We ran r2SCAN+rVV10 on the reaction O-GaMe2* + H2O → O-GaMe(OH)* + CH4 (co-reactant's ligand exchange; following O-H* + GaMe3 → O-GaMe2* + CH4; the grafted Ga is bonded to one O and one OH of the surface) on OH-terminated β-Ga2O3(010) with 5.8 terminal OH/nm² plus 5.8 bridging OH/nm² (A = 1.37 nm² per surface cell) and found that its Ga–O distance for the bond formed in the reaction, in the product is 1.94 Å.